## SiO₂ (amorphous, surface OH: 4.1 nm⁻²), band of the Si-O stretch of O bonded to Hf and Si (mixed with the C-C stretch of CH3 bonded to C; the higher in wavenumber of 2 such; 2 modes per cell) at the reacting site after the step O-H* + (O)2Hf(NEtMe)2* → (O)3Hf(NEtMe)* + HNEtMe (earlier: Hf(NEtMe)4 binds at O-H and loses NEtMe as HNEtMe, then the grafted group loses NEtMe as HNEtMe to another O-H), 1.5 nm² cell
r²SCAN+rVV10 results
remark: not checked against measurements; one small patch, and a learned potential made the glass; the product may have lower forms
infrared intensity per cell for polarization perpendicular to the surface: 310 km/mol